Calculated properties

## cubic KBr(100)/tetragonal Ca4Sb2O(001) heterointerface, lattice match 2
r2SCAN+rVV10 with HSE06 band edges results
hole barrier from KBr into Ca4Sb2O: -3.22 eV
electron barrier from Ca4Sb2O into KBr: 0.929 eV

## P42/mnm ZnF2(110) on I-42d AgAlTe2(101)
r2SCAN+rVV10 with HSE06 band edges results
hole barrier from ZnF2 into AgAlTe2: -5.06 eV
electron barrier from AgAlTe2 into ZnF2: -0.866 eV

## rhombohedral CuGaO2(01-12)/tetragonal Sr3SiO5(101) heterointerface
r2SCAN+rVV10 with HSE06 band edges results
hole barrier from CuGaO2 into Sr3SiO5: 1.03 eV
electron barrier from Sr3SiO5 into CuGaO2: -2.14 eV

## Fm-3m RbI(110) on R-3c RhF3(01-12)
r2SCAN+rVV10 with HSE06 band edges results
hole barrier from RbI into RhF3: 0.970 eV
electron barrier from RhF3 into RbI: 2.37 eV

## Fm-3m NaCl(100) on R-3m Al4C3(0001)
r2SCAN+rVV10 with HSE06 band edges results
hole barrier from NaCl into Al4C3: -3.29 eV
electron barrier from Al4C3 into NaCl: 1.25 eV

## cubic Li2S(110)/cubic ZrOS(110) heterointerface
r2SCAN+rVV10 with HSE06 band edges results
hole barrier from Li2S into ZrOS: -0.103 eV
electron barrier from ZrOS into Li2S: 0.740 eV

## Pca21 HfO2(100) on R-3m B(01-12)
r2SCAN+rVV10 with HSE06 band edges results
hole barrier from HfO2 into B: -4.43 eV
electron barrier from B into HfO2: -0.439 eV

## hexagonal LiNbO2(0001)/trigonal SnS2(0001) heterointerface
r2SCAN+rVV10 with HSE06 band edges results
hole barrier from LiNbO2 into SnS2: 2.23 eV
electron barrier from SnS2 into LiNbO2: 2.31 eV

## cubic SrO(100)/orthorhombic Ba3GeO(010) heterointerface
r2SCAN+rVV10 with HSE06 band edges results
hole barrier from SrO into Ba3GeO: -3.71 eV
electron barrier from Ba3GeO into SrO: 0.487 eV

## triclinic Bi4O7(010)/hexagonal CdSe(11-20) heterointerface
r2SCAN+rVV10 with HSE06 band edges results
hole barrier from Bi4O7 into CdSe: -0.999 eV
electron barrier from CdSe into Bi4O7: -0.365 eV

## cubic CsCl(110)/cubic RbAu(110) heterointerface
r2SCAN+rVV10 with HSE06 band edges results
hole barrier from CsCl into RbAu: -3.88 eV
electron barrier from RbAu into CsCl: 2.53 eV

## orthorhombic YF3(101)/rhombohedral CdCl2(0001) heterointerface
r2SCAN+rVV10 with HSE06 band edges results
hole barrier from YF3 into CdCl2: -1.87 eV
electron barrier from CdCl2 into YF3: 3.58 eV